gaseous VH(NHMe)3⁻, triplet, anion of: hydridotris(methylamido)vanadium by PBE0-D3(BJ)//ωB97X-D3(BJ) (remark: the singlet is spin-contaminated, so the true gap is probably about twice this) -> E(singlet) − E(triplet) 0.52 eV
hydroxylated α-cristobalite SiO2(101) (single silanols, 4.9 OH/nm²), band of the wag of NH2 bonded to Hf and N (mixed with the bend of OH bonded to Hf and Si; one mode per cell) at the reacting site after the step O-HfCl3* + N2H4 → O-HfCl2(NHNH2)* + HCl (earlier: HfCl4 binds at O-H and loses Cl as HCl), cell area 1.6 nm² by r2SCAN+rVV10 (remark: the product may have lower forms) -> fraction of the band's vibrational character from the assigned motion 28 %
diamond cubic Si (Fd-3m), B on Si's site next to Ga on Si's site, net spin 0 μB at charge 0 and 1 μB at charge -1 by DD-r2SCAN (remark: the spin is unsure) -> ΔQ in the one-dimensional configuration coordinate diagram (0/-1) 3.78 amu^½ Å, largest atom displacement on changing charge state, 0/-1 0.42 Å
H2 adsorbate on a bare m-HfO2(001) slab, intact molecule, surface coverage 0.95 nm^-2 by HSE06-D3//r2SCAN+rVV10 (remark: the surface is metastable, as it has a lower form) -> adsorption energy, defined as E(adsorbate/surface) − E(surface) − E(free adsorbate) -0.26 eV
polar o-phase (Pca21) Hf0.5Zr0.5O2 (011) film with 8 layers of metal ions and vacuum on both sides, c is the polar axis, cation planes alternate between Hf and Zr, in-plane strain +1.5% (biaxial), nothing adsorbed by r2SCAN+rVV10 (remark: not checked against measurements; it may have no barrier to the lower form; only metastable; the k-mesh can miss a band edge) -> electron affinity from the bulk CBM at the positive polar surface 1.08 eV, electron affinity from the bulk CBM at the negative polar surface 2.72 eV
SiCl4/PtSi(011) (b < a < c setting, Si-terminated) with 5.1 Cl/nm² preadsorbed, surface cell area 1.58 nm² by optB88-vdW//rev-vdW-DF2 (remark: the same calculation in rev-vdW-DF2 missed its lab check on clean surfaces) -> energy of adsorption (negative = exothermic) -0.38 eV, change in adsorption energy relative to the clean surface (positive = weaker binding) 0.13 eV
cubic boron nitride, complex of N-site O and the B vacancy, charge -1, spin 1/2, about Cs symmetry, nucleus: N with 3 B at 1.47 to 1.49 Å, 2.74 Å from the atom with the most spin, mean of 2 alike by PBEsol on HSE06 geometries -> isotropic hyperfine parameter A_iso of ¹⁴N 12.7 MHz, ¹⁴N anisotropic hyperfine constant b (A∥ = a + 2b) 7.40 MHz, e²Qq/h (¹⁴N) -1.89 MHz, net spin within the atom's Voronoi cell 0.144 electrons
cubic ZnTe (zinc telluride) (F-43m, No. 216), stretched along [110], otherwise unconstrained by PBEsol -> true tensile stress at 1% strain 0.65 GPa, true tensile stress at 2.5% strain 1.55 GPa, true tensile stress at 5% strain 2.92 GPa, true tensile stress at 7.5% strain 4.09 GPa, true tensile stress at 10% strain 5.10 GPa, true tensile stress at 12.5% strain 5.92 GPa
net reaction Ni(CH2CHCH2)2(gas) + 12 H2O2(gas) → Ni(solid) + 6 CO2(gas) + 5 H2(gas) + 12 H2O(gas) by ωB97M-V with measured sublimation enthalpies (remark: this method missed its lab check) -> Δ_rH(298 K) -39.61 eV
bare GaN(10-10), N atom (bonded to N and Ga of the surface) of reacted NF3 (split into N2 (with N from the slab, on Ga) and 3 × F (on Ga)), coverage 1.01 per nm² by r2SCAN+rVV10 (remark: other products may be lower) -> N–N bond length to the surface 1.09 Å, nitrogen–gallium bond distance to the surface 2.30 Å, vertical position with respect to the top non-H surface atom prior to adsorption 2.0 Å
V_Ga near the interface of SiO2 on the polar faces of GaN, GaN (0001) Ga-face against SiO2, interface 1, 5.9 Å into GaN, site bonded to 4 N by HSE06 (remark: one site in one model; a metastable level; the defect moves or rebonds away from this site; a broken-symmetry spin state; this method missed its lab check; includes rebonding) -> defect level above the GaN VBM for a change of charge from +2 to +1 with atoms frozen in the initial-state geometry 1.81 eV, lattice relaxation energy following the vertical +2 → +1 transition 0.81 eV, ΔQ = (Σ m_i ΔR_i²)^½ between charge states +2 and +1 11.9 amu^½ Å
Ru diffusion along the coincidence interface of Rh(111) with Ta-terminated WC-type TaN(0001), matched at 16:13 surface cells, rotated by 13.9°, TaN strained by 1.5% and 1.5% by PBEsol (remark: the same calculation in r2SCAN missed its lab check; an idealized interface; not relaxed in its magnetic state) -> ΔE_seg (reference: most stable solute site in bulk Rh, negative = segregation favored) 0.06 eV
cubic ordered In0.25Al0.75As (P-43m, No. 215), Ta in an interstitial position, ordered alloy by DD-RSH-CAM (remark: a lower state may be missing; this method missed its lab check on levels) -> zero-phonon energy for hole capture at a centre of charge +1 1.19 eV, relaxation energy for hole capture in charge state +1 0.16 eV, average phonon energy for hole capture in charge state +1 33 meV, lower bound on the HR factor for hole capture at charge +1 5.0, crossing-point barrier for nonradiative multiphonon hole capture by the center in charge state +1 1.66 eV, vertical emission energy for radiative hole capture by the +1 state 1.03 eV
reaction Ir(cod)(Cp)* → Ir(cod)* + (Cp)* on Ir(111) precovered with 1.2 (Cp) per nm², 1.61 nm² cell, cod: 1,5-cyclooctadiene by optB88-vdW//rev-vdW-DF2 (remark: the same calculation in rev-vdW-DF2 missed its lab check on clean surfaces' barriers; DFT didn't follow the whole path; it binds differently on the clean surface; the clean surface's value is doubtful) -> transition-state energy relative to that on the clean surface, both referenced to the gas phase 0.13 eV
conversion of adsorbed Al(C2H5)3 and adsorbed RuCl4 into adsorbed Al(C2H5)3Cl and adsorbed RuCl3 on Al/Ru-terminated RuAl(110) by harmonic transition-state theory on RPBE//rev-vdW-DF2 (remark: a bond is so stretched that an adsorbate may be little more than its pieces; close to its periodic image, so may depend on the cell's size; the path's real top is probably higher; only an estimate, as no saddle converged; further bonds break past the saddle) -> log10 of the reverse rate coefficient in s⁻¹ per surface site at 300 °C, for unit coverages of the reacting species -0.5
the aqueous cleavage of the Si-N bond of SiF2-NH in the ring SiF2NH(SiH2NH) (a cluster model of silicon nitride) by H3PO4, 3 further explicit waters, etchant at 1 mol/L, associative path by ωB97M-V/SMD//B3LYP-D4 (remark: this method missed its lab check; no saddle was found, so a constrained structure stands in for it) -> electronic energy of the first transition state (Si-O bond formation) relative to the separated reactants -18.3 kJ mol⁻¹
hexagonal HfB2 (hafnium diboride) (P6/mmm, No. 191), interstitial Sn diffusion by PBEsol on r2SCAN geometries (remark: not checked against measurements; may not be converged with the cell's size) -> formation energy of the highest transition state for Sn migration, referenced to bulk Sn 17.08 eV
bixbyite indium oxide, In-site vanadium, charge 0, spin 1, on the In site with 6 O at a mean 2.19 Å, about C2 symmetry, nucleus: O with 1 V at 2.07 Å and 3 In at 2.17 to 2.25 Å, 2.07 Å from the atom with the most spin, mean of 2 alike by HSE06 -> ¹⁷O HFC principal value A_ii (lowest in magnitude) 0.06 MHz, intermediate-magnitude principal value of the ¹⁷O hyperfine tensor 2.09 MHz, principal component of A(¹⁷O) with the largest absolute value 4.34 MHz, core correction A_1c to the ¹⁷O Fermi-contact hyperfine coupling -0.77 MHz
clean rhenium (0001) surface, reaction WF6 → WF5* + F* (dissociative adsorption), 1.05 nm² surface cell by r2SCAN+rVV10 (remark: the saddle covers only a later part of the step) -> ZPE(TS) − ZPE(initial state of the path) -0.01 eV, ΔZPE of the transition state relative to the separated reactants -0.01 eV
an extra Ni atom in amorphous Si4O5N2, charge 0, mean over cells' lowest sites by PBEsol on r2SCAN geometries (remark: not checked against measurements; a learned potential made the glass) -> E_sol (ref. bulk Ni) 1.35 eV, solution energy relative to an isolated Ni atom -4.10 eV
S_Si at the (113) twin boundary in C54 TiSi2, one solute per 0.72 nm² of boundary, lattice parameters ordered a < b < c by PBEsol (remark: not checked against measurements; may depend strongly on the coverage; the fracture surfaces are metastable) -> Rice-Wang change in work of separation per solute atom, solute at its most stable site on either fracture surface (negative if embrittling) -0.96 eV
perovskite-phase KNbO3, (111) film coherently strained by 0% in plane, Cm space group by PBEsol (remark: not checked against measurements; functionals give different space groups) -> ΔE_strain relative to the unstrained structure 0.0 meV per formula unit, in-plane stress (σ_xx + σ_yy)/2 (tensile positive) -0.1 GPa
Li+Si co-substituted GaN in the zinc blende structure (cation site fractions: Li 2.08%, Si 4.17%), no applied stress, one SQS realization with cell contents Ga45Si2LiN48 by HSE06 on r2SCAN+rVV10 geometries (remark: not checked against measurements) -> valence-band-edge shift from the wurtzite phase, referenced to the anions -0.05 eV, LUMO level relative to the wurtzite phase's LUMO, aligned at the anions -0.19 eV
cyclo[CH(SiI3)CHCHCHCH]* ⟶ cyclo[CH(SiI2)CHCHCHCH]* + I* on Mo5Si3(110) with Si termination by RPBE//rev-vdW-DF2 (remark: not checked against measurements) -> energy change of the surface reaction, each species adsorbed on its own -1.37 eV